Task: estimate the r²SCAN-D4/SMD//B3LYP-D4 result for aqueous-phase Si-N cleavage by HF + HCl in Si(OH)2F-NHSiH3 (SiN cluster model) (3 further explicit waters, etchant at 1 mol/L, its parts already together, associative path) (remark: this method missed its lab check; the change with temperature is unreliable; ωB97M-V's Si-N barriers are far below those from measured etch rates).
Answer: log10 k (Eyring, per bond, k in s⁻¹, 80 °C, 1 M preassociated etchant) 7.0

Q: What does HSE06 give for Cd on In's site in bixbyite In2O3 [Ia-3] (on the In site with 6 O neighbours at a mean 2.19 Å, net spin 1 μB at charge 0 and 0 μB at charge -1) (remark: such values missed their lab check)?
A: The spectral width of the emission at T = 0 K (e⁻ capture, initial q = 0) is 0.43 eV.

Q: What does r²SCAN on HSE06 geometries give for Ge on C's site next to N on C's site in C [Fd-3m] (charge 0, spin 1/2, about Cs symmetry, nucleus: C with 4 C at 1.54 to 1.55 Å, 2.52 Å from the atom with the most spin, mean of 2 alike) (remark: in a test radical the isotropic part was over 25% off the all-electron value)?
A: The isotropic ¹³C hyperfine coupling constant is 13.0 MHz and the dipolar part of the ¹³C hyperfine interaction, (A∥ − A_iso)/2 is 1.26 MHz.

Task: estimate the DD-PBE0 on HSE06 geometries result for B on Al's site next to Y on Al's site in wurtzite AlN [P63mc] (charge -1, spin 1/2, about Cs symmetry, nucleus: Al with 4 N at 1.88 to 1.92 Å and 1 B at 2.39 Å, 2.39 Å from the atom with the most spin, mean of 2 alike) (remark: the sign means little, as η is near 1).
Answer: ²⁷Al quadrupolar coupling constant 1.94 MHz

Task: estimate the r²SCAN result for an isolated [100] nanowire with a diameter of 1.71 nm, made of NbP (niobium monophosphide) [I41md, No. 109] (48 atoms per repeat, as Nb24P24) (remark: magnetic here, unlike the bulk, perhaps spuriously).
Answer: maximum atomic magnetic moment 0.76 Bohr magnetons, minimum atomic magnetic moment m_min (negative when opposite to the largest moment) -0.62 Bohr magnetons and net magnetic moment per 48-atom cell (sum of atomic moments) 1.07 Bohr magnetons

Q: What does RPBE//r²SCAN+rVV10 give for the reaction AsH2* + H* → AsH* + H2(g) (elimination from an adsorbed fragment; the group's H leaves with the other site's H) at two bonded surface atoms (Ge-AsH2 and Ge-H) on otherwise H-covered Ge(110) (1.36 nm² cell) (remark: not checked against measurements; the path's product lies well above the lowest)?
A: The Ea,rev (from adsorbed products) is 0.08 eV.

Q: What does r²SCAN on r²SCAN+rVV10 geometries give for a Si atom (in C2H8NSi; bonded to 2 H and N, and to F of the surface) of reacted SiH3(NMe2) (split into C2H8FNSi (with F from the slab, with no bond to the surface) and H (on Si)) on 2×1-reconstructed Si(100) slab with both atoms of every dimer singly F-terminated (coverage 0.85 per nm²) (remark: other products may be lower)?
A: The ground-state q_Bader(Si) is 2.90 e, the net Bader charge of the core-ionized silicon atom, core-hole charge included is 2.51 e and the adsorbate Bader electron gain in the core-hole state (overstates charge transfer) is 0.18.

Q: What does r²SCAN+rVV10 give for a C atom (bonded to 3 H and C) of intact adsorbed acetic acid on wurtzite ZnO(10-10) fluorinated to 11.9 F/nm² (coverage 0.75 per nm²) (remark: the surface is metastable, as it has a lower form)?
A: The carbon–hydrogen bond length is 1.09 Å, the bond distance R(C–C) is 1.48 Å and the vertical distance above the highest heavy atom of the adsorbate-free surface is 1.7 Å.

Q: What does HSE06 give for B on Si's site with added H near the interface of pseudomorphic Si0.75Ge0.25 on Si(001) (3.4 Å into the Si from interface 1) (remark: one site in one model; a metastable level; the passivant doesn't stay bonded at the defect; this method missed its lab check)?
A: The defect transition level (-1/-2) above EV of Si0.75Ge0.25 is 0.46 eV.

Task: estimate the RPBE on r²SCAN geometries result for Cr dissolved in MoC (molybdenum monocarbide) [P-6m2, No. 187] (rich limits set by the pure elements or spontaneous vacancies, ignoring other compounds) (remark: not checked against measurements).
Answer: Q_int (equilibrium, Mo-rich, from the most stable site) 7.19 eV and Q_int (equilibrium, C-rich, from the most stable site) 7.56 eV

Q: What does ωB97M-V//ωB97X-D3(BJ) give for the breakup of free Mn(CF3)(CO)5⁻ (a cluster of weakly interacting fragments) into the Mn(CO)5⁻ anion and neutral CF3 (remark: not checked against measurements; far from the other functionals; the double hybrid and the other functionals disagree)?
A: The 0 K dissociation energy is 1.44 eV.

Task: estimate the r²SCAN on HSE06 geometries result for interstitial W in wurtzite GaN [P63mc] (charge +2, spin 1, about Cs symmetry, nucleus: Ga with 4 N at 1.91 to 2.00 Å, 2.86 Å from the atom with the most spin) (remark: the isotropic part lacks core polarization; in a test radical the isotropic part was over 25% off the all-electron value).
Answer: Fermi contact term for ⁶⁹Ga 52.4 MHz and ⁶⁹Ga anisotropic hyperfine parameter b (A∥ = a + 2b) 2.38 MHz

Task: estimate the RPBE ΔSCF on r²SCAN+rVV10 geometries result for a C atom (in C4H9O; bonded to 3 H and C; one of 3 alike) of reacted Hf(OtBu)4 (split into C12H27HfO3 (on O) and C4H9O (on Mo)) on Mo(110) with one threefold-site O atom per two top-layer Mo atoms (2×1 periodicity) (coverage 0.55 per nm²) (remark: its lab check passed, but had no case like this; other products may be lower).
Answer: C 1s core-level binding energy (CLBE, Fermi-level reference, aligned to one measured peak) 284.34 eV

Task: estimate the PBEsol on r²SCAN geometries result for Sb_W in a-W64B20N16 (mean over sites) (remark: not checked against measurements; a learned potential made the glass).
Answer: formation energy of the substitutional atom, bulk Sb and W references 2.64 eV

Q: What does PBEsol ΔSCF on HSE06 geometries give for an O atom (bonded to 3 Al at 1.77 to 1.84 Å; 4.7 Å into the amorphous Al2O3 from the interface) in a stack of amorphous In3GaZn2O8 with an amorphous Al2O3 overlayer (remark: atoms' shifts narrowly missed their lab check; one small model of the interface)?
A: The O 1s core-electron binding energy shift (ΔCEBE), with the a-Al2O3 interior average set to zero is 0.43 eV, the ΔEB(O 1s, initial state) relative to the amorphous Al2O3 interior mean is 0.30 eV and the final-state contribution to the O 1s core-level shift relative to the mean line inside the amorphous Al2O3 is 0.13 eV.

Task: estimate the DD-r²SCAN result for Sc on Hf's site in HfO2 [Pca21] (net spin 1 μB at charge 0 and 0 μB at charge -1) (remark: the same atoms are lower as another defect; from an extrapolated curve; such values missed their lab check).
Answer: E_rel (q = 0, from the q = -1 geometry) 1.21 eV and mean number of phonons emitted (Huang–Rhys factor) on relaxing in charge state 0 from the charge -1 geometry 35